First-principles data

We ran PBEsol on HSE06 geometries on the model's 2 O atoms bonded to three Hf and one Si in the amorphous HfO2 in a stack of HfO$_{2}$/SiO$_{2}$ dielectric stack on the (001) surface of Si$_{0.5}$Ge$_{0.5}$ constrained in plane to the Si lattice constant (remark: atoms' shifts narrowly missed their lab check; one small model of the interface; the alloy is an ordered stand-in; includes this model's interface dipole) and found that its average initial-state O 1s XPS shift from the mean binding energy inside the amorphous SiO$_{2}$ on the top side of the channel is 0.59 eV, its minimum initial-state ΔBE(O 1s) vs. the interior average of the amorphous SiO$_{2}$ on top of the channel is 0.58 eV and its maximum initial-state O 1s core-level shift relative to the mean line inside the amorphous SiO$_{2}$ on the upper face of the channel is 0.60 eV.
We ran RPBE//rev-vdW-DF2 on the reaction Rh(CH2CHCHCH2)(Cp)* + O* → Rh(Cp)* + CH2CHCHCH2O* on Rh(211) precovered with 7.9 O per nm² (1.78 nm² cell) (remark: the layer rearranges into a higher form than its reference, and a lower one may exist) and found that its E$_{act}$ vs. separately adsorbed reactants is 1.79 eV.